Crystal  Space group  System  Theory  Remark  Result
La5IrGa2  Pbam  (010) face, d_slab = 18.1 Å  r2SCAN+SOC  -  density of states within about 0.2 eV of the Fermi level 0.987 states/eV per atom
InSb  P3m1  substitutional Si on the Sb site (Si_Sb), site fraction 1/18  r2SCAN+SOC  doubtful: it includes the strain energy of another functional's geometry  substitution energy 1.12 eV
ScPdP  Pnma  -  GGA-PBEsol  -  bulk modulus 155 GPa
MgMn5O8  I-4m2  substitutional Fe on the Mn site (Fe_Mn) (site 1 of 2), site fraction 1/10  SCAN+rVV10  not the ground state  substitution energy 1.34 eV
Zn2SSe  Pm  substitutional N on the Se site (N_Se) (site 2 of 4), site fraction 1/8  GGA-PBEsol  -  substitution energy 2.72 eV
Ga6In2As7Sb  Cm  -  r2SCANh  -  theoretical band gap 0.86 eV
Mg2ZrTiO6  P4mm  In substituting for Ti, 1 in 4  DD-RSH-CAM  doubtful: the run may have ended in a false, metastable or unconverged electronic or spin state  theoretical widest gap near the Fermi level 5.660 eV; theoretical gap between filled and empty levels 0.000 eV
NaZrS2  R-3m  -  PET-OMat-S (machine-learned potential)  -  energy of formation -1.52 eV/atom
CuSiO3  Pmma  substitutional Se on the O site (Se_O) (2-fold site), site fraction 1/18  optPBE-vdW  not the ground state; doubtful: it includes the strain energy of another functional's geometry  substitution energy 4.04 eV
Ta4GaC3  P63/mmc  substitutional N on the C site (N_C) (site 1 of 2), doped with 5.56% nitrogen  HSE  -  density of states within about 0.4 eV of the Fermi level 0.260 states/eV per atom
SnPt7Al4  Cm  short dopant–dopant distance  HSE  -  density of states within about 0.4 eV of the Fermi level 0.245 states/eV per atom
Ni5SnAs2  Immm  -  PBEsol+DMFT  -  largest lasting moment of a d shell in the paramagnet 0.074 μB; largest instantaneous moment of a d shell 0.989 μB; mass enhancement of the quasiparticles 1.326
Rb4HfTe4  I-42m  (110) surface, 5.2 Å film  N12  -  theoretical band gap 1.82 eV
NaSr2LaS4  P2/m  neutral S vacancy (next to 1 La, 2 Na and 3 Sr), 32-atom cell  HISS  doubtful: the moment doesn't fit the electron count, so bands are partly filled on this k-mesh  theoretical widest gap near the Fermi level 2.203 eV; theoretical gap between filled and empty levels 0.000 eV; net spin moment of the cell 1 μB; largest spin moment on one atom 0.041 μB
In7GaSe6S2  P3m1  neutral Ga antisite on the In site (Ga_In) (site 7 of 7), pure-element reservoirs, 48-atom supercell  r2SCAN+D4  -  defect formation energy 0.02 eV
WMn2Ga  P4/mmm  (110) face, d_slab = 4.2 Å  GGA-PBEsol  -  mean distance to the nearest neighbour 2.451 Å; distance between the film's outermost nuclei 2.861 Å; shortest distance between two atoms 2.403 Å
Ca6CoNiMn2O12  R32  -  GGA-PBEsol  not the ground state  energy of formation -2.36 eV/atom
CrB-type ScSi  -  substitutional Ca on the Sc site (Ca_Sc), site fraction 1/14  GGA-PBEsol  -  density of states within about 0.4 eV of the Fermi level 0.527 states/eV per atom
MgPb5Cu4In4  C2/m  -  PET-OMat-S (machine-learned potential)  doubtful: the cell and its end members may not have kept one structure  energy of mixing from Mg3Cu2In2 and Pb3Cu2In2 in the Cmmm structure -8.135 meV/atom
Rh3Ni4  -  film, in (001) orientation,, around 12 Å thick, {100} surface in the parent cubic setting, substitutional Ru on the outermost Rh sites  PBEsol+DMFT  -  largest lasting moment of a d shell in the paramagnet 0.348 μB; largest instantaneous moment of a d shell 1.671 μB; mass enhancement of the quasiparticles 1.675
TiNb5  Cmmm  -  HSE  doubtful: it includes the strain energy of another functional's geometry  energy of formation 0.03 eV/atom
V2WFe  Fm-3m  (110) face, d_slab = 8.3 Å  SG4  -  surface energy 3.25 J/m2
Pd3In2S2  R-3m  neutral S vacancy, 28-atom cell, from the pure elements  r²SCAN  -  defect formation energy 1.96 eV
Co4PtNi4  I4/mmm  -  EAM (force field)  -  bulk modulus 185 GPa